Computed values

Mn<sub>3</sub>NbO<sub>24</sub>P<sub>6</sub> (R3), (01-12) face, outermost layer 2 O (out of 3 O), subsurface O by r2SCAN => work function φ 8.1 eV